First-principles data

crystal  space group  system  theory  remark  result
LiCuGa2Se3S  No. 1  -  HSE06  -  density 4.559 g/cc; mean distance to the closest neighbouring atom 2.361 Å; length of lattice vector a 5.632 Å; unit-cell parameter b 5.687 Å; c lattice constant 6.737 Å; mean separation ⟨d⟩ between selenium and its 4 closest neighbors 2.452 Å
MgYPdAu  F-43m  -  HSE06  doubtful: it includes the strain energy of another functional's geometry  formation enthalpy -0.85 eV/atom
H2InBr5  No. 1  -  rVV10  -  conduction-band effective mass 0.52 m_e
Ag2InGaSe2Te2  No. 5  -  r²SCAN+rVV10  -  volume per atom 28.8 A^3/atom
Sr2Ca2Bi2S (strontium calcium bismuth sulfide)  No. 139  -  PET-MAD-S 1.6 (machine-learned potential)  -  lowest zone-centre optic mode frequency (negative when imaginary) 51.82 cm⁻¹
HgGaAlS3Se  No. 1  -  PBEsol  -  calculated band gap Eg 1.55 eV
InBr2I  No. 2  at a pressure of 2 GPa  rVV10  doubtful: it relaxed to a cell whose proportions differ from the given one's by over 8%; without LO-TO splitting  highest phonon wavenumber at q = 0 (without LO–TO splitting) 232 cm⁻¹
scandium monosilicate  No. 36  -  PBEsol  -  static dielectric constant ε0 12.2